Computed values

With DFT (r2SCAN), we obtain for PdNbO<sub>4</sub> (Pc, No. 7) a ρ of 6.34 g/cm^3, an energy relative to competing phases of 45 meV atom⁻¹, a crystal binding energy relative to isolated atoms of 5.50 eV atom⁻¹ and a density of states at the Fermi level of 0.23 per eV per atom.
With DFT (r2SCAN), we obtain for AuSn<sub>5</sub>Ge (Cm, No. 8) a ρ of 7.62 g/cm^3, an energy relative to competing phases of 213 meV atom⁻¹, a crystal binding energy relative to isolated atoms of 3.20 eV atom⁻¹ and a density of states at the Fermi level of 0.42 per eV per atom.
With DFT (r2SCAN), we obtain for MgRu2O5 (P21/c) a ρ of 6.22 g/cm^3, an energy relative to competing phases of 58 meV atom⁻¹, a crystal binding energy relative to isolated atoms of 5.14 eV atom⁻¹ and a density of states at the Fermi level of 0.10 per eV per atom.
With DFT (r2SCAN), we obtain for Pd3Ge2O5 (C2/m) a ρ of 8.14 g/cm^3, an energy relative to competing phases of 52 meV atom⁻¹ and a density of states at the Fermi level of 0.37 per eV per atom.